DFT results

crystal; symmetry; system; theory; remark; nearest-neighbor distance averaged over all atoms [Å]; slab thickness d between the centres of the outermost atoms [Å]; smallest interatomic separation [Å]
CoFeSi4; R-3m; (11-20) face, 5.7 Å film; PBE; doubtful; 2.290; 3.936; 2.259